Calculated properties

With r2SCAN+rVV10, we obtain for a lone Ir adatom on stepped Ag(111) at the B step (triangular microfacet) (remark: the adatom is metastable, as it's lower once it enters or rearranges the surface; functionals disagree on its spin) a nearest-neighbor Ag distance at the step foot of 2.61 Å, an adatom Bader charge at the step's foot of -0.37 e and an absolute Hirshfeld spin moment at the foot of the step of 1.03 μ_B.